EuPdF6 (R-3, no. 148) / r2SCAN / volume: 16 Å³/atom